First-principles data

We ran RPBE on interstitial B (B_{i}) diffusion in fcc nickel (path: the lowest for long-range travel) (remark: this method missed its lab check) and found that its volume of migration, defined as +∂E_m/∂p is 2.1 Å3, its lowest slope of migration energy vs. tensile biaxial strain in the (111) plane among hop orientations is -152 meV/%, its dE_m/dε for in-plane biaxial strain, (111) plane (ε > 0 in tension, max. over orientations) is 85 meV/%, its lower limit over orientations of the slope of hopping barrier versus tensile strain, uniaxial loading along [100] is -35 meV/% and its upper limit over orientations of the slope of hopping barrier versus tensile strain, uniaxial loading along [100] is 49 meV/%. We ran HSE on interstitial As (As_{i}) diffusion in diamond-cubic germanium (path: the lowest for long-range travel, charge 0) (remark: a rival form or path lies close; the same calculation in r2SCAN missed its lab check) and found that its volume of migration, defined as +∂E_m/∂p is 1.2 Å3, its lowest slope of migration energy vs. tensile biaxial strain in the (001) plane among hop orientations is -78 meV/%, its dE_m/dε for in-plane biaxial strain, (001) plane (ε > 0 in tension, max. over orientations) is 135 meV/%, its lower limit over orientations of the slope of hopping barrier versus tensile strain, uniaxial loading along [110] is -45 meV/% and its upper limit over orientations of the slope of hopping barrier versus tensile strain, uniaxial loading along [110] is 84 meV/%. When vacancy-mediated Nb diffusion on the Ni sublattice in B31 nickel monosilicide (path: the lowest for long-range travel along one line) is calculated with r²SCAN (remark: a rival form or path lies close; not checked against measurements), the volume of migration, defined as +∂E_m/∂p is 3.4 Å3, the strain derivative of the migration barrier for biaxial strain in the (001) plane (tensile positive) is -151 meV/% and the change in migration barrier per unit tensile strain, uniaxial stress along [100] is -148 meV/%. We ran GGA-PBEsol on interstitial Ga (Ga_{i}) diffusion in α-quartz silicon dioxide (space group P3221, no. 154) (path: the lowest for long-range travel along one line, charge +3) (remark: a rival form or path lies close; not checked against measurements) and found that its volume of migration, defined as +∂E_m/∂p is -4.4 Å3, its strain derivative of the migration barrier for biaxial strain in the (001) plane (tensile positive) is -9 meV/%, its lower limit over orientations of the slope of hopping barrier versus tensile strain, uniaxial loading along [100] is -21 meV/% and its upper limit over orientations of the slope of hopping barrier versus tensile strain, uniaxial loading along [100] is 27 meV/%. We ran GGA-PBEsol on interstitial As (As_{i}) diffusion in 4H-silicon carbide (path: the lowest for long-range travel within one plane, charge +1) (remark: a change of spin could lower the barrier; a rival form or path lies close; not checked against measurements) and found that its volume of migration, defined as +∂E_m/∂p is -5.9 Å3. We ran GGA-PBEsol on interstitial He (He_{i}) diffusion in tungsten (space group Im-3m, no. 229) (path: the lowest for long-range travel) (remark: this method missed its lab check) and found that its volume of migration, defined as +∂E_m/∂p is 0.3 Å3, its lowest slope of migration energy vs. tensile biaxial strain in the (110) plane among hop orientations is -40 meV/%, its dE_m/dε for in-plane biaxial strain, (110) plane (ε > 0 in tension, max. over orientations) is 9 meV/%, its lower limit over orientations of the slope of hopping barrier versus tensile strain, uniaxial loading along [100] is -16 meV/% and its upper limit over orientations of the slope of hopping barrier versus tensile strain, uniaxial loading along [100] is 4 meV/%. We ran HSE on interstitial Cl (Cl_{i}) diffusion in monoclinic gallium(III) oxide (path: the lowest for long-range travel along one line, charge -1) (remark: a rival form or path lies close; not checked against measurements) and found that its volume of migration, defined as +∂E_m/∂p is 0.0 Å3, its strain derivative of the migration barrier for biaxial strain in the (001) plane (tensile positive) is -14 meV/% and its change in migration barrier per unit tensile strain, uniaxial stress along [100] is 27 meV/%. We ran r²SCAN on interstitial K (K_{i}) diffusion in ordered Hf0.5Zr0.5O2 (space group Pc, no. 7) (an ordered alloy, path: the lowest for long-range travel along one line, charge +1) (remark: a rival form or path lies close; not checked against measurements) and found that its volume of migration, defined as +∂E_m/∂p is 1.7 Å3, its strain derivative of the migration barrier for biaxial strain in the (001) plane (tensile positive) is 81 meV/% and its change in migration barrier per unit tensile strain, uniaxial stress along [100] is 53 meV/%. We ran RPBE on Si migration by the vacancy mechanism in Ta (space group Im-3m) (path: the lowest for long-range travel, on Ta's site, paired with a vacancy of Ta) (remark: a rival form or path lies close; the same calculation in PBEsol missed its lab check) and found that its volume of migration, defined as +∂E_m/∂p is 0.7 Å3, its lowest slope of migration energy vs. tensile biaxial strain in the (110) plane among hop orientations is -48 meV/%, its dE_m/dε for in-plane biaxial strain, (110) plane (ε > 0 in tension, max. over orientations) is 39 meV/%, its lower limit over orientations of the slope of hopping barrier versus tensile strain, uniaxial loading along [100] is -7 meV/% and its upper limit over orientations of the slope of hopping barrier versus tensile strain, uniaxial loading along [100] is 8 meV/%. When Al migration by the vacancy mechanism in wurtzite GaN (space group P63mc) (path: the lowest for long-range travel within one plane, on Ga's site, paired with a vacancy of Ga, charge -3) is calculated with GGA-PBEsol (remark: a rival form or path lies close; not checked against measurements), the volume of migration, defined as +∂E_m/∂p is -3.5 Å3, the strain derivative of the migration barrier for biaxial strain in the (001) plane (tensile positive) is 78 meV/%, the lower limit over orientations of the slope of hopping barrier versus tensile strain, uniaxial loading along [100] is -23 meV/% and the upper limit over orientations of the slope of hopping barrier versus tensile strain, uniaxial loading along [100] is 124 meV/%. We ran r²SCAN on interstitial Na (Na_{i}) diffusion in C-type yttria (path: the lowest for long-range travel, charge +1) (remark: a rival form or path lies close; not checked against measurements) and found that its volume of migration, defined as +∂E_m/∂p is 3.7 Å3, its lowest slope of migration energy vs. tensile biaxial strain in the (001) plane among hop orientations is -50 meV/%, its dE_m/dε for in-plane biaxial strain, (001) plane (ε > 0 in tension, max. over orientations) is -12 meV/%, its lower limit over orientations of the slope of hopping barrier versus tensile strain, uniaxial loading along [110] is -60 meV/% and its upper limit over orientations of the slope of hopping barrier versus tensile strain, uniaxial loading along [110] is 38 meV/%. When interstitial F (F_{i}) diffusion in rutile germania (path: the lowest for long-range travel along one line, charge -1) is calculated with HSE (remark: a rival form or path lies close; not checked against measurements), the volume of migration, defined as +∂E_m/∂p is 1.7 Å3, the strain derivative of the migration barrier for biaxial strain in the (001) plane (tensile positive) is -37 meV/%, the lower limit over orientations of the slope of hopping barrier versus tensile strain, uniaxial loading along [100] is -76 meV/% and the upper limit over orientations of the slope of hopping barrier versus tensile strain, uniaxial loading along [100] is 55 meV/%.